r2SCAN on r2SCAN+rVV10 geometries gives a surface Cu atom (bonded to 9 Cu, and to O of the adsorbate; 0.1 Å above the adsorbate-free surface's top heavy atom) beside intact adsorbed H2O2 on bare Cu(111) (coverage 1.14 per nm²) (remark: at best metastable, as a reacted form is lower) a Cu Bader charge (ground state) of 0.14 e and a Bader charge of Cu with the core hole (hole charge included) of 0.64 e.